vacant O site near the junction of HfSiO4 with the (001) surface of Si (2.9 Å into the amorphous HfSiO4 from interface 2, the lower (001) face of Si against HfSiO4, at a site bonded to 3 Hf) was studied in TASK (remark: one site in one model; includes a wider rearrangement of the stack; not converged with the cell's size; a lower structure may be missing; the same calculation in HSE06 missed its lab check), where its transition level above valence band of Si (+2/0) equals 0.24 eV.

interstitial H near the interface of HfO2 on Si(001) (0.1 Å into the amorphous HfO2 from interface 2, the lower (001) face of Si against HfO2, bonded to 1 O at charge +1, bonded to 1 H at charge -1) was studied in TASK (remark: one site in one model; a metastable level in HSE06; its rebonding leaves an atom further out short of a bond; the defect moves or rebonds away from this site; its depth differs with its charge; the same calculation in HSE06 missed its lab check), where its transition level above valence band of Si (0/-1) equals 0.14 eV.

a Si vacancy with 2 added H atoms near the Si4O5N2/Si(001) interface (3.4 Å into the Si from interface 1) was studied in TASK (remark: one site in one model; one charge is only metastable; the same calculation in HSE06 missed its lab check), where its transition level above valence band of Si (+1/0) equals -0.40 eV and its transition level above valence band of Si (-1/-2) equals 1.30 eV.

Within HISS, substitutional N_Si near the interface of Si3N4 with an Si(001) substrate (2.1 Å into the Si from interface 1) (remark: one site in one model; includes a wider rearrangement of the stack; the same calculation in HSE06 missed its lab check) is found to have a transition level above valence band of Si (+1/0) of 0.64 eV, a transition level above valence band of Si (0/-1) of 1.25 eV and a transition level above valence band of Si (-1/-2) of 1.35 eV.

interstitial O near the interface of SiO2 on Si(111) (0.6 Å into the Si from interface 1, bonded to 2 Si at charge 0, bonded to 2 Si at charge -2) was studied in r2SCAN meta-GGA (remark: one site in one model; one charge is only metastable; its depth differs with its charge; the same calculation in HSE06 missed its lab check), where its transition level above valence band of Si (0/-2) equals 2.10 eV.